In_P near the Al2O3/InP(001) interface with In termination of the InP, 7.8 Å into the InP from interface 2, the lower cation-terminated (001) face of InP against Al2O3, at a site bonded to 4 In; HSE06 (remark: one site in one model; includes a wider rearrangement of the stack; its depth differs with its charge; this method missed its lab check); effective correlation energy U_eff at charge state +3 -0.18 eV
theta-aluminium oxide, H-H pair (H_i–H_i), charge -1, spin 1/2, about C1 symmetry, nucleus: O with 3 Al at 1.76 to 1.86 Å, 2.34 Å from the atom with the most spin; DD-PBE0 on HSE06 geometries (remark: this charge is never the stable one); isotropic ¹⁷O HFCC -31.8 MHz; ¹⁷O dipolar hyperfine coupling T (A∥ = a_iso + 2T) -7.17 MHz; oxygen-17 quadrupole coupling constant (QCC) 3.80 MHz; N↑ − N↓ in the atom's Voronoi cell 0.040 electrons
fluorinated rutile TiO2(110), with 5.2 terminal F and 5.2 bridging F per nm², etch step *TiF2 + *O + HF(g) + H2O(g) → *TiF2-F + *O-H + H2O(g) (HF splitting its H-F bond over TiF2 and O, with H2O as the proton's relay), at a site where one Ti atom starts bonded to O at 1.86, O at 1.90, O at 1.90, O at 2.02, F at 1.97, F at 1.97 Å, 1.15 nm² cell; rev-vdW-DF2//r²SCAN+rVV10 (remark: not checked against measurements; sensitive to the slab's thickness; the product is barely a minimum; the surface is metastable, as it has a lower form); ΔE from separated reactants to adsorbed products, prior to desorption 0.03 eV
hafnium(III) nitride in Fm-3m, free-standing [100] nanowire (d = 1.02 nm), 32-atom Hf16N16 repeat unit, axial transport at 300 K, atomic-sphere projection; r²SCAN; ballistic conductance fraction at undercoordinated sites 71.0 %
hydroxylated (-111) surface of monoclinic HfO2 with 2.3 terminal and 2.3 bridging OH groups per nm², surface Hf atom (bonded to 6 O, and to N of the adsorbate; 1.5 Å below the adsorbate-free surface's top heavy atom) beside the adsorbed product of the step O-H* + SiH2(NEt2)2 → O-SiH2(NEt2)* + HNEt2, adsorption density 0.76 nm⁻²; r²SCAN on r²SCAN+rVV10 geometries (remark: the product may have lower forms); ground-state QTAIM charge of Hf 2.66 e; Hf Bader charge (core-hole state, incl. hole charge) 2.77 e
a-SiO2 (4.1 OH/nm²), reaction O-H* + O-Ga(OH)2* → (O)2Ga(OH)* + H2O (condensation; following O-H* + GaMe3 → O-GaMe2* + CH4 and then O-GaMe2* + H2O → O-GaMe(OH)* + CH4 and then O-GaMe(OH)* + H2O → O-Ga(OH)2* + CH4; the grafted Ga is bonded to one O and one OH of the surface), in-plane supercell area of 1.45 nm²; transition-state theory on r²SCAN+rVV10 (remark: not checked against measurements; one patch of a glass that a learned potential made; the products lie above the transition state); common logarithm of the barrier-crossing rate coefficient in s⁻¹ at 100 °C 8.1; common logarithm of the barrier-crossing rate coefficient in s⁻¹ at 200 °C 9.0; common logarithm of the barrier-crossing rate coefficient in s⁻¹ at 300 °C 9.6; common logarithm of the barrier-crossing rate coefficient in s⁻¹ at 400 °C 10.0
non-crystalline In-Ga oxide of metal composition In:Ga = 1:2, O atom (of a hydroxyl; neighbours Ga at 2.10 Å (which has 5 O), In at 2.18 Å (5 O), In at 2.32 Å (6 O); H at 0.976 Å; 0.98 Å from the defect) at interstitial H (charge -1; as a hydroxyl; nearest metals Ga at 2.5 Å, Ga at 2.6 Å, In at 2.6 Å, Ga at 2.8 Å and In at 2.8 Å); r²SCAN ΔSCF (remark: a learned potential made the glass; metals trap two of the electrons, and in HSE06 such forms are almost never as stable as charge +1; includes a lasting rearrangement of the glass; without the cell's charged background, about 0.2 eV higher per unit of positive charge); O 1s XPS binding energy shift vs. the mean over O atoms in the defect-free film 1.56 eV
CaO in Fm-3m, in shear on (001) along [110], other stresses relaxed; HSE06 on r²SCAN geometries (remark: the same calculation in r2SCAN missed its lab check); τ_ideal (est. at r2SCAN γ_peak) 13.8 GPa
As vacancy near the interface of Al2O3 on As-terminated GaAs(001), 6.5 Å into the GaAs from interface 1, the upper As-terminated (001) face of GaAs against Al2O3, at a site bonded to 4 Ga, Fermi level at the VBM of GaAs, against grey As; HISS (remark: one site in one model; not converged with the cell's size; not checked against measurements); formation energy (q = -1) 5.07 eV
BiSbTe3 in P2/m, Mg dopant on a Bi site (Mg_Bi), ordered alloy, chemical potentials referenced to the elemental phases; HSE06 (remark: an unsure finite-size correction; not checked against measurements); defect formation energy at mid-gap -1.45 eV; energetically most favorable charge state, Fermi level halfway between VBM and CBM -1 e; E_f(q = -1, EF = E_VBM) -1.14 eV
amorphous Ga-Zn oxide (Ga:Zn = 2:1), O atom (bonded to 2 Ga and 1 Zn at 1.82 to 2.12 Å), defect-free, quenched sample 5; r²SCAN (remark: such values missed their lab check; a learned potential made the glass; the sign means little, as η is near 1); ¹⁷O QCC (C_Q) 4.71 MHz; electric-field-gradient (EFG) asymmetry η 0.98
non-crystalline Ga-Zn oxide of metal composition Ga:Zn = 5:1, Ga atom (neighbours O at 1.82, 1.86 and 1.87 Å; nearest metal Ga at 3.13 Å; 1.76 Å from the defect) with the most spin in its sphere at an O vacancy with one H 2.3 Å away (charge 0; as H on metal; the missing O was bonded to 3 Ga; the metals nearest to the vacant site are Ga at 1.8 Å, Ga at 2.0 Å, Ga at 2.2 Å, Ga at 3.1 Å and Zn at 3.4 Å); HSE06 on r²SCAN geometries (remark: not checked against measurements; a learned potential made the glass; this method's Ga and In couplings were 30 to 70% too small in two measured radicals; the isotropic part lacks core polarization; this form is never the stable one in HSE06); ⁶⁹Ga isotropic hyperfine coupling constant 1977 MHz; ⁶⁹Ga principal hyperfine coupling (smallest in magnitude) 1898 MHz; intermediate-magnitude principal component of the gallium-69 hyperfine interaction 1899 MHz; largest-magnitude principal value of the ⁶⁹Ga hyperfine tensor 2133 MHz